Computed values

N3Sc2Y (P-3m1) was studied in WC, where its E_form equals -2.2 eV atom⁻¹.
MoO8W3 (Imm2) was studied in PBE (remark: doubtful: it includes the strain energy of another functional's geometry), where its E_form equals -1.9 eV atom⁻¹.